the sublimation Ti2(iPr-amd)2Cl6(s) → Ti2(iPr-amd)2Cl6(g) (molecular crystal, space group P21/c, 2 formula units per primitive cell) was studied in rev-vdW-DF2 (remark: this method missed its lab check on differences between like compounds), where its ΔZPVE (solid → vapor) equals -2.1 kJ mol⁻¹.
Within HSE06 ΔSCF on r2SCAN+rVV10 geometries, a Cl atom (bonded to Al, and to Hf of the surface; one of 2 alike) of intact adsorbed AlCl3 on bare (-111) surface of monoclinic HfO2 (coverage 0.76 per nm²) (remark: not checked against measurements) is found to have a ΔBE(Cl 2p3/2) vs. Cl bonded to Al in AlCl3(g) of -1.88 eV.
Ce-doped SrHfO3 perovskite (1 Ce replacing Hf per 8 f.u.) (stress-free, space group P-1, pseudocubic axes a ≤ b ≤ c, single domain at 0 K and fixed strain) was studied in DFT-LDA (remark: the same calculation in r2SCAN+rVV10 missed its lab check), where its ⟨ε_s⟩ equals 29.1, its static dielectric constant along a equals 32.2, its b-axis static dielectric constant equals 27.2 and its c-axis static dielectric constant equals 28.1.
gaseous GeMe3(Me-amd) (name: (N,N'-dimethylacetamidinato)trimethylgermane) was studied in G0W0@ωB97X-D3(BJ)//ωB97X-D3(BJ), where its vertical ionization energy from occupied level 1 (counted from the HOMO, degenerate levels as one) equals 7.9 eV, its vertical ionization energy from occupied level 2 (counted from the HOMO, degenerate levels as one) equals 8.9 eV, its vertical ionization energy from occupied level 3 (counted from the HOMO, degenerate levels as one) equals 10.3 eV, its vertical ionization energy from occupied level 4 (counted from the HOMO, degenerate levels as one) equals 11.4 eV, its vertical ionization energy from occupied level 5 (counted from the HOMO, degenerate levels as one) equals 11.5 eV and its vertical ionization energy from occupied level 6 (counted from the HOMO, degenerate levels as one) equals 13.2 eV.
Within PW6B95-D3(BJ)//ωB97X-D3(BJ), gaseous MoH2(EtCp)I is found to have a singlet–triplet splitting E(T) − E(S) of 38.6 kJ mol⁻¹.
the aqueous cleavage of the Ge-Si bond of Ge(SiH3)(OH)2-SiH3 (a cluster model of SiGe) by water (1 further explicit water, in pure water, direct path with no adduct) was studied in ωB97M-V/C-PCM//B3LYP-D4 (remark: this method missed its lab check; ωB97M-V's barriers for Ge and SiGe are far above those from measured etch rates), where its overall free-energy barrier ΔG‡ (25 °C, largest climb from the reactants or any earlier minimum) equals 167.6 kJ mol⁻¹ and its log10 of the pseudo-first-order Eyring rate constant per bond in s⁻¹ at 25 °C in pure water equals -16.6.
Within r2SCAN+rVV10, a Zn atom (bonded to 3 O of the surface) of the adsorbed product of the step O-H* + O-ZnEt* → (O)2Zn* + C2H6 (earlier: ZnEt2 binds at O-H and loses Et as C2H6) on amorphous InGaZnO4 with 6.9 OH per nm² (coverage 0.86 per nm²) (remark: one small patch, and a learned potential made the glass; the surface is metastable, as it has a lower form; the product may have lower forms) is found to have a minimum Zn–O bond distance to the substrate of 1.86 angstrom, a d_max(Zn–O_surf) of 2.00 angstrom and a height along the surface normal, measured from the adsorbate-free slab's topmost heavy atom of -1.0 angstrom.
An ordered monolayer of the carboxylic acid C7H6O2 (R-COOH → RCOO* + ½ H2, R = phenyl) on Re(0001) (clean surface) (3.81 molecules per nm², 2 per cell) was studied in rev-vdW-DF2 (remark: a ring has leant over, and binds through its carbons), where its avg. no. of bonds to substrate equals 4.5 per molecule, its mean d(O_mol–Re_surf) equals 2.11 angstrom and its mean d(C_mol–Re_surf) equals 2.42 angstrom.